Calculated properties

Task: estimate the r2SCAN result for Sc<sub>2</sub>(SeO<sub>4</sub>)<sub>3</sub> [No. 14].
Answer: effective electron mass at 2° to the ab-plane normal 1.4 m₀, effective mass of electrons at an angle of 2° to the crystallographic a axis 1.9 m₀ and electron effective mass along b 2.0 m₀

Task: estimate the r²SCAN+rVV10 result for Rb<sub>2</sub>Cr<sub>2</sub>SnSe<sub>6</sub> (rubidium chromium tin selenide) [No. 12].
Answer: d<sub>NN</sub>(Cr–Se) 2.55 Å, d<sub>NN</sub>(Sn–Se) 2.70 Å and d<sub>NN</sub>(Rb–Se) 3.37 Å